Within EV93, a CsRb2MgBr5(100) slab (Immm, No. 71) (10.5 Å slab) is found to have an ionisation energy of 5.0 eV.
The (010) surface of Ca2MnO4 (Pbam) (13.9 Å film) was studied in r2SCAN+rVV10, where its ionisation energy equals 4.5 eV.